Simulation summary

tetragonal Bi₂Ca₄Te [No. 122], H interstitial
functional: r²SCAN+rVV10, against HSE06's band edges
donor energy level below the bottom of the conduction band: 1.53 eV
Hi acceptor level above the VBM: 0.17 eV
distance of the deepest charge transition level from the closer band edge: 0.17 eV

GaAs, doped with 10^18.2 cm⁻³ Zn, grown at 400 °C with anion share 0.6
functional: HSE (33% exact exchange) defect energies in mass action
log10 p (cm^-3): 18.14
supersaturation expressed as a chemical potential difference: -0.207 eV

L10 ZnPt(100) slab
functional: DFT (PBE)
work function φ: 4.41 eV

tetragonal Al₂Ir₂La [No. 129]
functional: DFT (PBE)
formation energy per atom: -0.88 eV atom⁻¹

tetragonal TaLi₂KTe₄ [No. 121]
functional: HSE06 hybrid DFT
computed band gap: 1.53 eV

LiAl3B2O8 [P21/c]
functional: DD-r²SCANH
Eg^dir − Eg (DD-r2SCANH): 0.00 eV

tetragonal HgCa₂N₂ [No. 139]
functional: r²SCAN+rVV10
V/N: 16.9 A^3/atom

monoclinic Pt₂AcSi₂(100) slab [No. 12]
functional: r2SCAN meta-GGA
E_surf: 1.25 J m-2

Sn in a dilute Cu–Sn alloy at 425 °C and +0.7 GPa
functional: PBEsol barriers and modes in the five-frequency model
remark: positive pressure is hydrostatic tension
log10 solute diff. coeff. (cm2/s): -14.63

tetragonal Ir₂CsAs₂(001) slab [No. 139]
functional: r²SCAN+rVV10
work function φ: 1.62 eV

Si: the Si(001) surface with 1 B, 2 Cl and 1 H added, structure 5a9f61
functional: r2SCAN meta-GGA
energy referenced to the starting point: -1.17 eV

hexagonal Pd₆Ge₂P [No. 189]
functional: BEEF-vdW
formation energy per atom: -0.48 eV atom⁻¹

NaHf4Tc3Au2 [P4/mmm], (001) surface, another cut
functional: r2SCAN meta-GGA
E_surf: 0.73 J m-2

MgCd₃Se₄ on +1%-strained GaIn₃As₄ (cation first)
functional: DFT (PBEsol)
unsigned barrier strain: 0.0942 %

LaIr2Ga2 [P4/nmm], (112) surface
functional: learned potential, on a structure that it relaxed and DFT didn't
N adsorption energy from a machine-learned potential (geometry optimized with that potential, not DFT): 0.03 eV
O adsorption energy from a machine-learned potential (geometry optimized with that potential, not DFT): -0.60 eV
ΔE_N* − ΔE_O* (ML potential, geometry relaxed by the same potential and not by DFT): 0.63 eV

orthorhombic Ca₂AgKCl₆ [No. 59]
functional: r²SCAN+rVV10
ρ: 2.91 g cm⁻³
energy relative to competing phases: 30 meV/atom
cohesive energy: 3.91 eV atom⁻¹

trigonal Cd₂OCl₂ [No. 164]
functional: evGW0 from PBE
lowest direct quasiparticle bandgap at the evGW₀ level: 2.94 eV

Cs2HgF4 [I4/mmm], O on F's site
functional: r2SCAN meta-GGA
Huang-Rhys factor of the defect: 41.5
full width at half maximum (FWHM) of the emission band at room temperature: 0.60 eV

hexagonal ZnPt₂Cs [No. 194]
functional: DFT (PBE)
computed band gap: 0.00 eV

tetragonal PdHf₂ [No. 139]
functional: r2SCAN meta-GGA
formation energy per atom: -0.51 eV atom⁻¹

Rb2BaO2 [P-3m1]
functional: r²SCAN+rVV10
ρ: 4.67 g cm⁻³
energy relative to competing phases: 48 meV/atom
cohesive energy: 3.68 eV atom⁻¹

rutile TiO2 [P42/mnm]
functional: HSE06 hybrid DFT
net spin moment: 0.00 μB per atom

trigonal Ni₃As₂S₂ [No. 164]
functional: r2SCAN meta-GGA
formation energy per atom: -0.31 eV atom⁻¹

TmNi4In [F-43m], (100) surface
functional: RPBE
DFT-RPBE adsorption energy Ead of molecularly adsorbed CO: -1.64 eV

trigonal Cu₂ZrP₂ [No. 164]
functional: r²SCAN+rVV10
net spin moment: 0.00 μB per atom

cubic In₃La [No. 221]
functional: r²SCAN+rVV10
elastic bulk modulus: 58 GPa
shear modulus: 32 GPa
E: 80 GPa

LuAuSn [P-6m2], no spin
functional: r²SCAN+rVV10
formation energy per atom: -0.77 eV atom⁻¹

monoclinic HgHF₁₃As₂ [No. 14]
functional: r2SCAN meta-GGA
ρ: 4.27 g cm⁻³
energy relative to competing phases: -12 meV/atom
cohesive energy: 3.27 eV atom⁻¹

strained AlIn₃As₄ with ε = +1.1%
functional: VASP (HSE06, coarse mesh)
log₁₀ Cn (direct Auger): -30.03 cm⁶/s
log₁₀ C_hhe (direct): -28.48 cm⁶/s
lowest X- or L-valley energy relative to the Γ conduction-band minimum: 0.821 eV

AgCuO2 [P63/mmc]
functional: r2SCAN meta-GGA
formation energy per atom: -0.51 eV atom⁻¹

KNaS [Pnma]
functional: r²SCAN+rVV10
ρ: 2.13 g cm⁻³
energy relative to competing phases: -39 meV/atom
cohesive energy: 3.02 eV atom⁻¹

tetragonal Ru₄AcB₄(110) slab [No. 86], another cut of the same face
functional: r2SCAN meta-GGA
E_surf: 2.11 J m-2